DFT results

At the HSE06 hybrid DFT level, a Mn_i center in ZnO (ground-state configuration along the migration path) (remark: a rival form or path lies close; the supercell may bias an open shell's anisotropy; not checked against measurements) shows a lowest principal value of the force dipole tensor at defect charge q = +2, Fermi level at the top of the valence band (positive when it dilates the crystal) of 14.2 eV, a middle eigenvalue of the elastic dipole tensor, charge state +2, EF at the valence band maximum (positive for lattice expansion) of 16.5 eV and a largest principal elastic dipole component, q = +2, Fermi level referenced to and set at the VBM (positive sign for lattice dilation) of 18.1 eV.